First-principles data

According to r2SCAN+rVV10, the (10-11) Sn3AgTi5 surface (P63/mcm) has an E_surf of 1.68 J/m2.
According to the study of doping limits (r2SCAN, against HSE06's band edges), Sn3Mg2O8 (P63mc) has an n-type doping limit (E_CBM − E_F) of -0.27 eV and a VBM-referenced Fermi energy at the hole-doping limit of 2.07 eV.
According to DFT-r2SCAN, YCaNaF6 (P3) has a formation energy from the elements of -4.11 eV per atom.
According to an optimally tuned hybrid with spin-orbit coupling, SnBeAg2Te4 (I-4) has a calculated band gap of 1.02 eV.
At the DFT-r2SCAN level, scandium aluminate (ScAlO3) (Pm-3m) shows a calculated band gap of 1.82 eV.
At the r2SCAN+U level, NaCuSO4F (C2/c) shows a magnetic moment per atom of 0.00 μB/atom.
At the DFT-r2SCAN level, InRhSm (P-62m) shows a mass density of 9.35 g/cm3, a signed distance to the hull of all other phases (positive above) of 6 meV/atom and a N(E_F) of 0.65 per eV per atom.
According to r2SCAN+rVV10, Mg2Al2Se5 (P-3m1) has a modulus of elasticity in shear of 22 GPa and a Young's modulus of 57 GPa.